Calculations on a C atom (in C2HO3Ru; bonded to O and Ru; one of 2 alike) of the adsorbed product of the step O-Ru(C5H5)(CO)2* + H2O → O-Ru(OH)(CO)2* + CpH (earlier: RuCpEt(CO)2 binds at O-H and loses Et as C2H6) on α-cristobalite SiO2(101) with 4.9 single silanols per nm² (coverage 0.61 per nm²) with PBEsol ΔSCF on r2SCAN+rVV10 geometries (remark: not checked against measurements; the product may have lower forms; less sure, as electrons probably drifted into a level that the hole pulls down) yield a core-level C 1s binding-energy shift (relative to C bonded to O and Ru in gaseous RuCpEt(CO)2) of 1.19 eV.
With r2SCAN ΔSCF on HSE06 geometries, we obtain for a C atom (bonded to 4 Si at 1.88 to 1.89 Å; 6.4 Å into the 4H-SiC from the interface) in a stack of SiO$_{2}$ film on (1$\bar{1}$00)-oriented 4H-SiC (remark: atoms' shifts narrowly missed their lab check; one small model of the interface) a ΔE$_{B}$(C 1s) referenced to the average line position inside the 4H-SiC layer of -0.01 eV.
With r2SCAN ΔSCF on r2SCAN+rVV10 geometries, we obtain for a C atom (in C8H10O2Ru; bonded to 3 H and C; one of 2 alike) of the adsorbed product of the step Ru(dmbd)(CO)3 → Ru(dmbd)(CO)2* + CO* (dmbd = 2,3-dimethylbutadiene) on Ru(0001) with a quarter monolayer of atomic oxygen adsorbed at hcp hollows in a (2×2) arrangement (adsorbate coverage of 0.99 per nm²) (remark: not checked against measurements; the product may have lower forms) a core-level C 1s binding-energy shift (relative to C bonded to 3 H and C in gaseous Ru(dmbd)(CO)3, after adding the adsorbate-free surface's work function) of -1.32 eV, an initial-state part of the C 1s shift (relative to C bonded to 3 H and C in gaseous Ru(dmbd)(CO)3, after adding the adsorbate-free surface's work function) of 0.31 eV and a final-state (screening) part of the C 1s shift (relative to C bonded to 3 H and C in gaseous Ru(dmbd)(CO)3, after adding the adsorbate-free surface's work function) of -1.63 eV.
With PBEsol ΔSCF on r2SCAN geometries, we obtain for Bi on Si's site next to C on Si's site in diamond cubic Si [Fd-3m] (charge -1, atom: C with 3 Si at 1.88 to 1.90 Å, part of the defect) (remark: such values missed their lab check; one k-point can split like atoms by about 0.3 eV) a C 1s XPS chemical shift vs. C on the Si site (q = 0) of -1.73 eV.